Calculated properties

compound	space group	system	theory	remark	result
Ag2LaSi2	P4/mmm	-	PBEsol	-	DOS within ~0.2 eV of EF 0.408 states/eV per atom; direction-averaged ωp 5.362 eV; Drude ħω_p (ab-plane component) 4.820 eV; ħω_p,c 6.308 eV; ⟨ρλ⟩ (orientational average) 12.69 10⁻¹⁶ Ω m²; resistivity–mean free path product in the basal plane 15.05 10⁻¹⁶ Ω m²
molybdenum mononitride	P63/mmc, No. 194	at a pressure of 1.5 GPa	vdW-DF-C09	-	DOS within ~0.2 eV of EF 0.387 states/eV per atom
CaHf2Pt2	I4/mmm, No. 139	-	HSEsol	-	DOS within ~0.2 eV of EF 0.334 states/eV per atom
ordered Sn0.5Ge0.5	C2/m, No. 12	-	mBEEF	-	DOS within ~0.2 eV of EF 0.014 states/eV per atom
Sr2O5I	C2, No. 5	-	PBEsol	-	DOS within ~0.2 eV of EF 0.398 states/eV per atom
NbTiGe	I4/mmm, No. 139	lattice fixed to that of HfTiGe	MS-PBEl	-	DOS within ~0.2 eV of EF 0.675 states/eV per atom
La3Bi2Te	Immm, No. 71	-	PBEsol	-	DOS within ~0.2 eV of EF 0.383 states/eV per atom; Hill-averaged shear modulus GH 29.23 GPa; E_VRH 74.67 GPa; ν_VRH 0.277; polycrystalline longitudinal sound velocity 3.499 km s⁻¹; S-wave velocity of the polycrystalline material 1.943 km s⁻¹
ordered BaZn2AlSi0.5Ge0.5	Amm2, No. 38	-2.25% [001] uniaxial strain	LDA	-	DOS within ~0.2 eV of EF 0.384 states/eV per atom; ΔE vs. the undeformed cell 2.241 meV atom⁻¹; uniaxial stress (+ tensile, − compressive) -1.685 GPa
Ta4MoW5	P4/mmm	-	r2SCAN+SOC	-	DOS within ~0.2 eV of EF 0.531 states/eV per atom
ZrPtSe2Te2	P3m1, No. 156	-0.75% [11-20] uniaxial strain	HSE06+D3(BJ)	-	DOS within ~0.2 eV of EF 0.163 states/eV per atom; ΔE vs. the undeformed cell 0.473 meV atom⁻¹; uniaxial stress (+ tensile, − compressive) -0.853 GPa
Sc2RuIr	Fm-3m, No. 225	lattice fixed to that of Sc2RuCo	PBEsol	-	DOS within ~0.2 eV of EF 0.410 states/eV per atom; Fermi-surface average of vF 7.902 10⁵ m/s
Sr2AuIn3	Cm	-	PBEsol	-	DOS within ~0.2 eV of EF 0.483 states/eV per atom; Hill-averaged shear modulus GH 24.37 GPa; E_VRH 62.46 GPa; direction-averaged ωp 3.387 eV; ⟨ρλ⟩ (orientational average) 23.84 10⁻¹⁶ Ω m²; ν_VRH 0.281
Nb2TaMo4	R3m	-	LDA (VWN)	-	DOS within ~0.2 eV of EF 0.526 states/eV per atom
Cu2SnTe3	Imm2, No. 44	-	SCAN	-	DOS within ~0.2 eV of EF 0.108 states/eV per atom
MnZnSi	I4/mmm, No. 139	-	MGGAC	-	DOS within ~0.2 eV of EF 0.475 states/eV per atom; spin polarization near the Fermi level -48.00 %; maximum local spin moment 0.960 Bohr magnetons
CaPtPb2O6	Cmmm, No. 65	+4.5% [100] uniaxial strain	WC	doubtful: the average over energy may be far from the value at the Fermi level itself, and can even change the other way	DOS within ~0.2 eV of EF 0.236 states/eV per atom
In2CO	I-42d, No. 122	-	SOGGA	-	DOS within ~0.2 eV of EF 0.119 states/eV per atom
Zn3In	I4/mmm	-	r2SCAN	-	DOS within ~0.2 eV of EF 0.283 states/eV per atom
MgLa2	Cmcm	-	rev-vdW-DF2	-	DOS within ~0.2 eV of EF 1.094 states/eV per atom
Zr7Mo	P4/mmm	-	r2SCAN	-	DOS within ~0.2 eV of EF 1.491 states/eV per atom
TaIr	P4/mmm	+1.5% uniaxial strain along [100]	LAK	-	DOS within ~0.2 eV of EF 0.719 states/eV per atom; Fermi-surface average of vF 6.238 10⁵ m/s; ΔE vs. the undeformed cell 3.858 meV atom⁻¹; uniaxial stress (+ tensile, − compressive) 4.699 GPa
LuZr3	Pmm2, No. 25	-	sX-LDA	doubtful: the average over energy may be far from the value at the Fermi level itself, and can even change the other way	DOS within ~0.2 eV of EF 0.700 states/eV per atom; Fermi-surface average of vF 3.216 10⁵ m/s
Ir2CuAl	Fm-3m, No. 225	-	LAK	-	DOS within ~0.2 eV of EF 0.877 states/eV per atom; Fermi-surface average of vF 4.212 10⁵ m/s
Ti2Pt2NiCuAl2	P-4m2	-	LDA	-	DOS within ~0.2 eV of EF 0.658 states/eV per atom